tetragonal Ta₂Si (ditantalum silicide) in I4/mcm, Si vacancy by LAK + defect scattering theory (remark: not checked against measurements; spin-orbit coupling would change it) => residual resistivity in the dilute limit (averaged over directions) 29.5 μΩ cm per at.%
cubic Ir (iridium) in Fm3̄m, S interstitial defect by RPBE + defect scattering theory (remark: spin-orbit coupling would change it) => residual resistivity in the dilute limit 5.01 μΩ cm per at.%